| crystal | space group | case | method | remark | result |
|---|---|---|---|---|---|
| silicon carbide | No. 216 | substitutional O on the C site at a perfect screw dislocation, Burgers vector 1/2⟨110⟩, line along ⟨110⟩, core structure: glide set, reconstructed with a double period, one defect per 12.3 Å of line | r2SCAN meta-GGA | this method missed its lab check in Si | binding energy to the dislocation (positive if they attract, charge +2) 2.02 eV; binding energy to the dislocation (positive if they attract, charge +1) 2.76 eV; binding energy to the dislocation (positive if they attract, charge 0) 3.23 eV |
| platinum | No. 225 | B interstitial at the (1/2)⟨110⟩ dislocation of 60° character, slip vector 1/2⟨110⟩ on (111), line sense along ⟨110⟩, one defect per 8.3 Å of dislocation length | DFT (PBEsol) | the same calculation in r2SCAN missed its lab check in other metals | binding energy to the dislocation (positive if they attract) 0.85 eV |